Computed values

ordered Hg$_{0.25}$Zn$_{0.75}$S [P$\bar{4}$3m]; Stillinger-Weber (force field); lowest Γ-point phonon frequency excluding acoustic modes (imaginary reported as negative): 105.4 cm^-1